Calculated properties

| Formula | System | Theory | Remark | Result |
|---|---|---|---|---|
| reaction step from MoOF$_{4}$* and BH$_{2}$* to MoOF$_{3}$* and BH$_{2}$F* on the Mo(110) facet | - | RPBE//rev-vdW-DF2 | this method puts whole depositions too far uphill | reaction energy for separately adsorbed reactants and products -0.60 eV |
| BHN(CH$_{3}$)$_{2}$(a) → N(CH$_{3}$)$_{2}$(a) + BH(a) on the tungsten (110) surface | - | optB88-vdW//rev-vdW-DF2 | not checked against measurements | reaction energy for separately adsorbed reactants and products 0.32 eV |
| reaction between adsorbed cyclo[C(C(CH$_{3}$)$_{2}$)CH(O)CHC(CH$_{2}$)CHCH] and adsorbed O that yields adsorbed cyclo[C(C(CH$_{2}$)(CH$_{3}$))CH(O)CHC(CH$_{2}$)CHCH] and OH on Ru(0001) | - | RPBE//rev-vdW-DF2 | not checked against measurements | reaction energy for separately adsorbed reactants and products 0.09 eV |
| the reaction CN* → C* + N* on Rh(111) precovered with 6.0 N per nm² | 1.01 nm² cell | optB88-vdW//rev-vdW-DF2 | not checked against measurements; the layer rearranges into a lower form than its reference; the layer has a lower arrangement that the search missed | reaction energy for separately adsorbed reactants and products 0.78 eV |
| dissociation of CCCCC* into CCCC* and C* on Si-terminated RhSi(011) (MnP structure, lattice parameters b < a < c) | - | r²SCAN+rVV10//rev-vdW-DF2 | not checked against measurements | reaction energy for separately adsorbed reactants and products 0.91 eV |
| decomposition of adsorbed Al(iPr-amd)(CH$_{3}$) to adsorbed Al(CH$_{3}$) and adsorbed N,N'-diisopropylacetamidinate on the NiAl(110) surface terminated by both aluminum and nickel | iPr-amd: N,N'-diisopropylacetamidinate | RPBE//rev-vdW-DF2 | this method puts whole depositions too far uphill | reaction energy for separately adsorbed reactants and products 0.49 eV |
| a-Al$_{2}$O$_{3}$ | reaction Al-O + H2O → Al-OH + H-O of one molecule with one Al-O bond, at one 1.95 Å bond picked as typical, with the attacked Al bonded to 5 O, and the leaving O to 3 Al at angles of 98° and 121° to the bond | r²SCAN on r²SCAN+rVV10 geometries | the same calculation in r2SCAN+rVV10 missed its lab check on reaction energies; a learned potential made the glass; other bonds change too; the search is unsure in glasses with a metal; includes a lasting rearrangement of the glass | ΔE$_{r}$ with respect to the isolated gas molecule and the empty glass host (exothermic if < 0) 1.09 eV |
| breakup of surface-bound SiClF$_{3}$ into surface-bound SiF$_{3}$ and Cl fragments on (021)-oriented, Si-terminated C49 TiSi$_{2}$ (crystal axes chosen so that a < c < b) | - | optB88-vdW//rev-vdW-DF2 | not checked against measurements | reaction energy for separately adsorbed reactants and products -1.03 eV |